DFT results

tetragonal MnRh2Al3 (space group #123); MS1; magnetic moment 0.29 μ_B/atom
tetragonal LaMn2AlGaC (space group #99); PBEsol+SOC; magnetic moment 0.25 μ_B/atom
tetragonal MnCoAl (space group #129); PBEsol+SOC; magnetic moment 0.51 μ_B/atom
orthorhombic Ti2CuZn (space group #65); PBEsol; magnetic moment 0.21 μ_B/atom
hexagonal LuNiGa (space group #187), cell parameters taken from LaNiGa; r²SCAN; magnetic moment 0.00 μ_B/atom
tetragonal NaLaVO4 (space group #129), ε = -2.25% along [001], all other strain components zero; r²SCAN (remark: not the ground state); magnetic moment 0.14 μ_B/atom
triclinic Mn3V2O8 (space group #2); PBEsol+SOC; magnetic moment 1.15 μ_B/atom
MoTlOCl4 (space group C2), -1.5% biaxial strain in the (100) plane; PBEsol+SOC; magnetic moment 0.14 μ_B/atom